According to optB88-vdW, a slab model of the (110) surface of tantalum(IV) carbide (TaC) (t ≈ 8 Å, outermost Ta atoms replaced with Zr) has a D(E) averaged from about 0.2 eV below to about 0.2 eV above EF of 0.268 states/eV per atom.

At the DFT (r2SCAN) level, the (100) facet of FeLaSi (P4/nmm, #129) (12.1-Å-thick slab) (remark: doubtful) shows a D(E) averaged from about 0.2 eV below to about 0.2 eV above EF of 0.972 states/eV per atom.

At the DFT-LDA level, Ag2PdSn (Pmmn) shows a D(E) averaged from about 0.2 eV below to about 0.2 eV above EF of 0.365 states/eV per atom.

According to DFT (PBEsol), the (100) facet of MoNb (Cmmm, #65) (8.0-Å-thick slab) has a D(E) averaged from about 0.2 eV below to about 0.2 eV above EF of 1.086 states/eV per atom.

At the LDA (VWN) level, the (100) facet of Au3Pd (I4/mmm, #139) (6.1-Å-thick slab) shows a D(E) averaged from about 0.2 eV below to about 0.2 eV above EF of 0.382 states/eV per atom.

According to rev-vdW-DF2, the (100) facet of GaSbTi (Fdd2, #43) (7.9-Å-thick slab) has a D(E) averaged from about 0.2 eV below to about 0.2 eV above EF of 0.847 states/eV per atom.

According to DFT (PBE), the (11-20) facet of CoCuNb2Sn2 (P3m1, #156) (8.7-Å-thick slab) has a D(E) averaged from about 0.2 eV below to about 0.2 eV above EF of 0.788 states/eV per atom.

At the PW91 level, a nanosheet of Td-tungsten(IV) telluride (2 monolayers) shows a D(E) averaged from about 0.2 eV below to about 0.2 eV above EF of 0.186 states/eV per atom.

At the DFT (PBE) level, the (110) facet of HfN2Ti (P4/mmm, #123) (6.5-Å-thick slab) shows a D(E) averaged from about 0.2 eV below to about 0.2 eV above EF of 0.418 states/eV per atom.

At the DFT (PBEsol) level, the (0001) facet of dhcp cobalt metal (4.0-Å-thick slab) shows a D(E) averaged from about 0.2 eV below to about 0.2 eV above EF of 0.765 states/eV per atom, an electron spin polarization in an energy window around EF of -57.83 % and a largest atomic spin magnetic moment of 1.663 μB.

According to r²SCAN+SOC, the (111) surface of Ag (Fm-3m) (11.7 Å film) has a D(E) averaged from about 0.2 eV below to about 0.2 eV above EF of 0.272 states/eV per atom.

At the DFT (PBEsol) level, the (110) facet of bcc wolfram (13.4-Å-thick slab) shows a D(E) averaged from about 0.2 eV below to about 0.2 eV above EF of 0.618 states/eV per atom.

According to DFT (PBEsol), the (110) facet of Fe2NiPt (Pmmm, #47) (4.2-Å-thick slab) has a D(E) averaged from about 0.2 eV below to about 0.2 eV above EF of 1.075 states/eV per atom, an electron spin polarization in an energy window around EF of -60.48 % and a largest atomic spin magnetic moment of 2.793 μB.

At the DFT (PBE) level, the (110) facet of B1 hafnium(IV) carbide (8.1-Å-thick slab) shows a D(E) averaged from about 0.2 eV below to about 0.2 eV above EF of 0.403 states/eV per atom.

According to DFT (PBE), the (10-10) facet of MnNiTe2 (P-3m1, #164) (14.1-Å-thick slab) has a D(E) averaged from about 0.2 eV below to about 0.2 eV above EF of 0.551 states/eV per atom, an electron spin polarization in an energy window around EF of 17.42 % and a largest atomic spin magnetic moment of 3.816 μB.

At the DFT (PBE) level, the (110) facet of beta-brass (CuZn) (10.5-Å-thick slab) (remark: doubtful) shows a D(E) averaged from about 0.2 eV below to about 0.2 eV above EF of 0.275 states/eV per atom.

According to DFT (PBE), the (0001) surface of Al2Cu (P-3m1) (18.7 Å film) has a D(E) averaged from about 0.2 eV below to about 0.2 eV above EF of 0.392 states/eV per atom.

At the WC level, ZrSnSe4 (P2/m) shows a D(E) averaged from about 0.2 eV below to about 0.2 eV above EF of 0.249 states/eV per atom.

At the optB88-vdW level, the (010) facet of Fe3Mn2 (Fmmm, #69) (3.9-Å-thick slab) (remark: doubtful) shows a D(E) averaged from about 0.2 eV below to about 0.2 eV above EF of 1.030 states/eV per atom, an electron spin polarization in an energy window around EF of -13.10 % and a largest atomic spin magnetic moment of 2.594 μB.

According to DFT (PBE), the (11-20) facet of CoOPtSe (R3m, #160) (9.4-Å-thick slab) has a D(E) averaged from about 0.2 eV below to about 0.2 eV above EF of 0.643 states/eV per atom.

At the DFT (PBEsol) level, a slab model of the (10-10) surface of molybdenum monophosphide (MoP) (t ≈ 14 Å, outermost P atoms replaced with As) shows a D(E) averaged from about 0.2 eV below to about 0.2 eV above EF of 0.528 states/eV per atom.

According to DFT (PBEsol), the (100) facet of CoGeNiSi (P21, #4) (13.5-Å-thick slab) has a D(E) averaged from about 0.2 eV below to about 0.2 eV above EF of 0.531 states/eV per atom.

According to WC, the (100) surface of TaWN2 (Pmn21) (9.2 Å film) has a D(E) averaged from about 0.2 eV below to about 0.2 eV above EF of 0.395 states/eV per atom.

According to DFT (PBEsol), the (11-20) facet of anti-CdI2-type ditantalum carbide (6.2-Å-thick slab) has a D(E) averaged from about 0.2 eV below to about 0.2 eV above EF of 0.960 states/eV per atom.